Zr5Se4 (I4/m) / PET-MAD-S 1.6 (machine-learned potential) / bulk modulus 75 GPa